{"formula": "InV₃Sb₅", "sg": "P6/mmm", "xc": "r2SCAN+rVV10", "theoretical Eg [eV]": 0.00}
{"formula": "SnInBa", "sg": "P6₃/mmc", "xc": "r2SCAN", "theoretical Eg [eV]": 0.00}
{"formula": "Ti3ON", "sg": "R3c", "xc": "HSE06", "theoretical Eg [eV]": 0.00}
{"formula": "RhMnAs₂", "sg": "Pmn2₁", "xc": "HSE06", "theoretical Eg [eV]": 0.00}
{"formula": "IrAgRb₂Cl₆", "sg": "Fm3̄m", "xc": "HSE06", "theoretical Eg [eV]": 2.20}
{"formula": "Fe2SnSb2", "sg": "C2/c", "xc": "r2SCAN", "theoretical Eg [eV]": 0.00}
{"formula": "CaSiSe₃", "sg": "P2₁/c", "xc": "HSE06", "theoretical Eg [eV]": 2.76}
{"formula": "Cs2LiMoCl6", "sg": "R-3m", "xc": "r2SCAN+U+rVV10", "theoretical Eg [eV]": 3.64}
{"formula": "Sn₂Ni₃Se₂", "sg": "R3̄m", "xc": "HSE06", "theoretical Eg [eV]": 0.00}
{"formula": "Y₂O₂IBr", "sg": "P4mm", "xc": "HSE06", "theoretical Eg [eV]": 4.54}
{"formula": "Hg₂CuLiBr₆", "sg": "P1", "xc": "r2SCAN+rVV10", "theoretical Eg [eV]": 1.24}
{"formula": "Ru₂InBa₃O₉", "sg": "P3̄m1", "xc": "HSE06", "theoretical Eg [eV]": 0.00}
{"formula": "FrCu2F6", "sg": "I41/amd", "xc": "r2SCAN", "theoretical Eg [eV]": 0.00}
{"formula": "CuLi₂P", "sg": "P6₃/mmc", "xc": "HSE06", "theoretical Eg [eV]": 0.00}
{"formula": "C6H6O7", "sg": "P212121", "xc": "HSE06", "theoretical Eg [eV]": 6.26}
{"formula": "TiGa₁₀Sr₃O₂₀", "sg": "C2/m", "xc": "r2SCAN", "theoretical Eg [eV]": 3.41}
{"formula": "VO3", "sg": "C2/m", "xc": "HSE06", "theoretical Eg [eV]": 2.04}
{"formula": "Rh₅Sr₂B₂", "sg": "R3̄m", "xc": "r2SCAN", "theoretical Eg [eV]": 0.00}
{"formula": "CdLaPO", "sg": "R3̄m", "xc": "HSE06", "theoretical Eg [eV]": 2.12}
{"formula": "ScMg₂PN₄", "sg": "Pmn2₁", "xc": "HSE06", "theoretical Eg [eV]": 4.03}
{"formula": "BaBiF7", "sg": "Pa-3", "xc": "HSE06", "theoretical Eg [eV]": 4.27}
{"formula": "ordered FrBr₀.₈Cl₀.₂", "sg": "Immm", "xc": "HSE06", "theoretical Eg [eV]": 5.01}
{"formula": "CdNaFrSe₂", "sg": "I4̄m2", "xc": "HSE06", "theoretical Eg [eV]": 2.09}
{"formula": "BaCd2F7", "sg": "I4/mmm", "xc": "r2SCAN", "theoretical Eg [eV]": 0.00}